Within r2SCAN on HSE06 geometries, the Sc–C complex (Sc_Hf–C_O) in monoclinic HfO2 in No. 14 (charge +1, spin 1, on the O site with 3 Hf at a mean 2.08 Å, about C1 symmetry, nucleus: O with 4 Hf at 2.16 to 2.29 Å, 2.65 Å from the atom with the most spin) (remark: the ground state is unsure) is found to have a ¹⁷O nuclear quadrupole coupling e²Qq/h of -0.85 MHz and a spin density integrated over the atom's Voronoi cell of 0.028 electrons.

the reaction CHOH* → CH* + OH* on Si-terminated HfSi(210) (axes b < c < a) was studied in optB88-vdW//rev-vdW-DF2 (remark: the same calculation in rev-vdW-DF2 missed its lab check), where its activation energy from the adsorbed reactant equals 0.17 eV.

Within r2SCAN meta-GGA, an O atom (bonded to 3 In and 1 Zn; 3.16 Å from the defect) at an O vacancy with one H 4.2 Å away (charge -1; as H on metal; the missing O was bonded to 4 Zn; the metals nearest to the vacant site are Zn at 1.5 Å, Zn at 1.7 Å, In at 2.1 Å, Zn at 2.7 Å and Zn at 3.3 Å) in amorphous In-Ga-Zn-O (In:Ga:Zn = 1:1:4) (remark: not checked against measurements; a learned potential made the glass; it may ionize in a larger cell; metals trap two of the electrons, and in HSE06 such forms are almost never as stable as charge +1; without the cell's charged background, about 0.2 eV higher per unit of positive charge; with the core hole its sign may differ) is found to have an initial-state ΔBE(O 1s) vs. the O mean in the defect-free film of -0.37 eV and a defect-induced initial-state shift in the O 1s binding energy of the same atom of -0.43 eV.

The Hf–C complex (Hf_Zr–C_O) in monoclinic ZrO2 in No. 14 (charge +3, spin 1/2, on the O site with 3 Zr at a mean 2.09 Å, about C1 symmetry, nucleus: C with 2 O at 1.38 to 1.39 Å, 2 Zr at 2.33 to 2.64 Å and 1 Hf at 2.46 Å, part of the defect and with the most spin) was studied in PBEsol on HSE06 geometries, where its isotropic ¹³C hyperfine coupling constant equals 70.2 MHz, its ¹³C anisotropic hyperfine parameter b (A∥ = a + 2b) equals 49.1 MHz and its spin density integrated over the atom's Voronoi cell equals 0.464 electrons.

The Mg–Mg complex (Mg_Si–Mg_Si) in β-Si3N4 (energetically preferred configuration in each charge state) was studied in DD-r2SCAN (remark: the pair may not be bound; not checked against measurements), where its V_rel (q = -3, EF = VBM) equals 19.8 Å3 and its relaxation volume in charge state -3 with the Fermi level at the conduction band minimum equals 13.0 Å3.

gaseous SbCl3(SMe2) (name: trichloro(dimethyl sulfide)antimony) was studied in CCSD(T)//ωB97X-D3(BJ) (remark: not checked against measurements), where its vertical ionisation energy (VIE) equals 9.04 eV, its adiabatic ionization energy (cation is a weakly bound complex of fragments) equals 8.42 eV, its vertical electron affinity equals 0.23 eV, its adiabatic electron affinity equals 1.63 eV and its vertical detachment energy of the anion equals 3.38 eV.

Within optB88-vdW//rev-vdW-DF2, Br loss from TiBr4* to give TiBr3* and Br* on the Al-terminated (110) facet of Al3Ti already carrying 17.1 H adatoms per nm² (cell cross-section 1.4 nm^2) (remark: the same calculation in rev-vdW-DF2 missed its lab check on clean surfaces' barriers; the layer rearranges into a higher form than its reference, and a lower one may exist; the search may have missed a lower arrangement of the layer) is found to have an activation energy from the adsorbed reactant of 0.59 eV.

The band of the antisymmetric Sn-O stretch of O bonded to Hf and three Sn (the higher in wavenumber of 2 such; one mode per cell) at the reacting site after the step HfCl4 → HfCl3* + Cl* on bare rutile SnO2(110) (1.3 nm² cell) was studied in DFT (PBEsol) (remark: not checked against measurements; the product may have lower forms; less sure, as it couples to atoms that were held), where its infrared intensity per cell for polarization perpendicular to the surface equals 17 km/mol.

Within r2SCAN meta-GGA, Ag_i diffusion in rutile GeO2 in No. 136 (path: the lowest for long-range travel along one line, charge +2) (remark: the supercell may bias an open shell's anisotropy; not checked against measurements) is found to have an energy barrier to migration with the cell volume changed hydrostatically by -1.5% of 0.303 eV, an energy barrier to migration with the cell volume changed hydrostatically by +1.5% of 0.319 eV, a migration barrier Em (ε_biaxial = -2%, (001) plane) of 0.277 eV, a migration barrier Em (ε_biaxial = +2%, (001) plane) of 0.281 eV, an Em under [100] uniaxial stress at -1% strain (most favourable orientation) of 0.362 eV and an Em under [100] uniaxial stress at +1% strain (most favourable orientation) of 0.355 eV.

Within r2SCAN meta-GGA, Mg migration by the interstitial mechanism in Ti2CN in I41/amd (an ordered alloy) (remark: not checked against measurements) is found to have a diffusion barrier along [100] of 1.14 eV, a barrier to long-range 3D migration of 1.46 eV and a solution energy at the highest saddle point, relative to bulk Mg of 9.96 eV.

Cl_i defect in amorphous In-Ga-Zn oxide, cation ratio In:Ga:Zn = 5:1:6 was studied in HISS (remark: a learned potential made the glass; not checked against measurements; a lower hop is often missed; one hop doesn't show how mobile it is), where its std. dev. over sites of the minimum single-hop Cl migration energy, charge state -1 equals 0.52 eV.

Within r2SCAN+rVV10, Pd on the Bi site in BiSbTe3 in No. 10 (alloy with an ordered atomic arrangement) (remark: the spin is unsure) is found to have a number of unpaired spins in charge state 0 of 1, a number of unpaired spins in charge state -1 of 0.0, a number of unpaired spins in charge state -3 of 0.0 and a m_loc(Pd), q = 0, PAW-sphere projection of 0.27 μ_B.

The P–Ca complex (P_N–Ca_Ga) in hexagonal GaN (total magnetic moment 1 μB for q = +2 and 0 μB for q = +1, metastable configuration at q = +1) was studied in DD-r2SCAN (remark: it has rearranged away from the named sites; one charge is never the lowest (negative U)), where its transition level ε(+2/+1) measured from the VBM equals 0.99 eV and its transition level ε(+2/+1) measured down from the CBM equals 2.70 eV.

An In atom (bonded to 5 O at 2.13 to 2.23 Å) in a-InZnO (In:Zn = 1:5) (non-defective cell, melt-quench realization 4) was studied in r2SCAN meta-GGA (remark: such values missed their lab check, which had only other elements; a learned potential made the glass; the sign means little, as η is near 1), where its C_Q(¹¹⁵In) equals -128 MHz and its EFG asymmetry parameter η equals 0.98.

the reaction HCOOH* → COOH* + H* on Ir(211) precovered with 1.8 CH2CHCH2 per nm² (1.09 nm² cell) was studied in rev-vdW-DF2 (remark: this method missed its lab check on clean surfaces' barriers; any barrier to entering the layer is left out), where its transition-state energy referenced to the vapor-phase reactant equals -0.93 eV.

Within B2GP-PLYP-D3(BJ)//ωB97X-D3(BJ), gas-phase electron-impact dipolar dissociation of YCl3(C5H5N) to YCl3⁻ + C5H5N⁺ + e⁻ (py: pyridine) (remark: not checked against measurements) is found to have a thermochemical threshold at 0 K of 9.35 eV.

antipolar orthorhombic (Pbca) ZrO2 with Gd on 12.5% of the cation sites and compensating vacancies on 3.12% of the O sites (clamped to the polar phase's (001) plane at +2% biaxial strain, in its own lowest orientation, one quasi-random Zr28Gd4O62 cell) was studied in DFT-LDA (remark: not checked against measurements), where its short lattice constant of the pseudocubic cell equals 4.971 Å, its intermediate edge length of the pseudocubic cell equals 5.166 Å and its pseudocubic long-axis length equals 5.333 Å.

dissociation of adsorbed Al(CH3)3 into adsorbed Al(CH3)2 and CH3 on the (101) surface of θ-CuAl2, Al/Cu-terminated was studied in r2SCAN+rVV10//rev-vdW-DF2 (remark: the same calculation in rev-vdW-DF2 missed its lab check; it probably has a faster way to split), where its activation energy from the adsorbed reactant equals 0.01 eV and its transition-state energy referenced to the vapor-phase reactant equals -1.07 eV.

The Li–Mg complex (Li_i–Mg_Zn) in wurtzite ZnO (charge +1, Cs symmetry, local vibrational mode: the 5th highest of 5, in a phonon gap) was studied in r2SCAN meta-GGA, where its fraction of the mode's kinetic energy on a Zn atom 2.47 Å from the defect's Li atom (smaller fraction of 2 such atoms) equals 0.03 and its vibration angle of the defect's Mg atom with respect to the c-axis equals 64 deg.

the polar Pca2₁ phase of HfO2 with 6.25 cat.% Li and compensating vacancies on 4.69% of O sites (cell and ions relaxed to zero stress, single Hf30Li2O61 SQS cell) was studied in HSE06 hybrid DFT (remark: not checked against measurements), where its calculated band gap Eg (counting any defect levels) equals 5.71 eV.

Within RPBE//r2SCAN+rVV10, the reaction O-H* + O-Zr(NMe2)3* → (O)2Zr(NMe2)2* + HNMe2 (later ligand exchange; following O-H* + Zr(NMe2)4 → O-Zr(NMe2)3* + HNMe2; the grafted Zr is bonded to two O and one OH of the surface) on amorphous Ta2O5 with 4.7 OH groups per square nanometer (periodic surface cell, 1.27 nm²) (remark: not checked against measurements; one patch of a glass that a learned potential made; the proton has already passed before the step; the starting fragment isn't quite the equation's) is found to have an energy change of reaction, final state = separated products of -0.53 eV, an energy change of reaction up to the adsorbed products of -0.30 eV and a product desorption energy of -0.23 eV.

Within optB88-vdW//rev-vdW-DF2, the reaction SiH4* + Cl* → SiH3* + HCl* on Si-terminated NbSi2(10-12) precovered with 9.1 Cl per nm² (cell cross-section 1.53 nm^2) (remark: the same calculation in rev-vdW-DF2 missed its lab check on clean surfaces' barriers; the surface itself rearranges; an adsorbed state may be short-lived; the layer rearranges into a higher form than its reference, and a lower one may exist; the layer has a lower arrangement that the search missed; the barrier may be too high, as the path starts above the reactants' lowest state; the search may have missed a lower arrangement of the layer; may include a further rebuilding of the surface) is found to have an ETS − EIS, with the reactants adsorbed separately as the initial state of 3.09 eV.

Within HSE06 hybrid DFT, Ca on Al's site next to La on Al's site in α-Al2O3 in R-3c (charge 0, spin 1/2, about C1 symmetry, nucleus: O with 4 Al at 1.84 to 1.98 Å, 2.74 Å from the atom with the most spin) is found to have a PAW-sphere p spin population of the atom of 0.017 electrons.

Within r2SCAN meta-GGA, an O atom (bonded to 1 In and 3 Zn; 2.75 Å from the defect) at interstitial H (charge +1; as a hydroxyl; nearest metals Zn at 2.3 Å, Zn at 2.4 Å, In at 2.7 Å, Zn at 2.9 Å and In at 2.9 Å) in a-InZnO (In:Zn = 2:1) (remark: such values missed their lab check; a learned potential made the glass) is found to have a ¹⁷O quadrupole coupling constant (C_Q) of 4.29 MHz and an EFG asymmetry parameter η of 0.20.

The band of the Hf-Cl stretch of Cl bonded to Hf (one mode per cell) at the reacting site before the step (O)2HfCl2* + H2O → (O)2HfCl(OH)* + HCl (earlier: HfCl4 binds at O-H and loses Cl as HCl, then the grafted group loses Cl as HCl to another O-H) on amorphous SiO2 slab bearing 4.1 OH per square nanometer of surface (supercell cross-section 1.5 nm²) was studied in DFT (PBEsol) (remark: not checked against measurements; one small patch, and a learned potential made the glass; less sure, as it couples to atoms that were held), where its infrared intensity per cell for polarization perpendicular to the surface equals 43 km/mol.

An Al atom (bonded to 3 O at 1.75 to 1.86 Å and 1 N at 1.83 Å; bonded to the added N; 2.9 Å into the amorphous Al2O3 from the electrode's outer plane) at N on O's site (1.9 Å into the amorphous Al2O3 from the electrode's outer plane) in a stack of metal-insulator-metal stack (amorphous Al2O3, TiN(001) electrodes, O excess of 5.2 atoms/nm²) was studied in LAK ΔSCF on r2SCAN geometries (remark: atoms' shifts narrowly missed their lab check; one small model of the interface; the stack has a lower, rebuilt form; the oxide's binding energies are probably too high), where its Al 2p BE (vs. EF, calibrated to one measured line) equals 73.58 eV.

An O atom (bonded to 3 Ga; 2.06 Å from the defect) at interstitial H (charge +1; as a hydroxyl; nearest metals Ga at 2.4 Å, Ga at 2.4 Å, Ga at 2.8 Å, Ga at 3.0 Å and Ga at 3.3 Å) in am-Ga2O3 was studied in r2SCAN meta-GGA (remark: such values missed their lab check; a learned potential made the glass), where its ¹⁷O quadrupole coupling constant (C_Q) equals 5.45 MHz and its EFG asymmetry parameter η equals 0.44.

HfO2:(Y,Nb) in the polar Pca2₁ phase, on 6.25% and 6.25% of cation sites respectively (0% biaxial strain relative to the polar phase's (001) plane, lowest-energy orientation for this phase, one Hf28Y2Nb2O64 SQS cell) was studied in r2SCAN+rVV10 (remark: not checked against measurements), where its energy difference from the polar Pca2_1 film, E − E_film(Pca2_1) equals 0.0 meV per formula unit.

Within HSE06 on r2SCAN geometries, the F-43m phase of AlSb with Ge-for-Sb substitution at 6.25% of the Sb positions (doping level 1.1×10²¹ cm⁻³) (periodic doping, neutral charge state, lattice vectors held at pristine r2SCAN+rVV10 values, SOC off) (remark: this method missed its lab check) is found to have a calculated change in Eg with doping (host-like valence edge to host-like conduction edge) of -0.072 eV.

Within ωB97X-D3(BJ), the reactant-side complex (gas-phase protolysis, SnCl2 + CH3SH → Sn(CH3S)Cl + HCl) (2S+1 = 1) is found to have a separation of the hydrogen and chlorine atoms between which the reaction forms a bond of 3.24 Å and a Mayer bond order of the new H–Cl bond made by the reaction of 0.00.

Within PBEsol on r2SCAN+rVV10 geometries, a shorted capacitor of wurtzite Al0.75Y0.25N (0001) between Co(0001) electrodes (8 cation planes thick, ordered alloy with zigzag chains of the rarer cation, hcp Co strained to fit the film, abrupt single-domain model) (remark: the same calculation in HSE06 missed its lab check) is found to have an electron Schottky barrier height with polarization pointing away from the interface of 1.09 eV, an n-type SBH (polarization into the interface) of 1.34 eV, a hole barrier Φh at the interface with negative bound polarization charge of 1.63 eV and a hole injection barrier at the electrode to which the polarization points of 1.38 eV.

the aqueous cleavage of the Nb-N bond of NbO(OH)2-NHNbO(OH)2 (a cluster model of the oxidised surface of a nitride of Nb) by OH⁻ (3 further explicit waters, etchant at 1 mol/L, hydrolysis) was studied in ωB97M-V/C-PCM//B3LYP-D4 (remark: this method missed its lab check; the metal has fewer neighbors than in many solids, so may react far more easily than its film; the metal may hold too few waters; ωB97M-V's barriers on metals are below measured ones; forms with a further bridge, which can be much lower, were left out), where its effective activation Gibbs energy at 25 °C (maximum rise above the lowest preceding minimum, reactants included) equals 20.7 kJ mol⁻¹ and its log10(k_Eyring/s⁻¹) per bond at 25 °C with 1 mol/L etchant equals 9.2.